DFT-r2SCAN run on Na5B6C6 (No. 162) finished: compression modulus = 131 GPa